A15 Cr$_3$Si
functional: GW (G0W0 from PBE)
theoretical band gap: 0.00 eV
measured: band gap = 0 eV (A15, metallic, no gap)

CuPSe (Pmn2$_1$)
functional: PBEsol
remark: without LO-TO splitting
highest zone-center phonon frequency: 363 cm⁻¹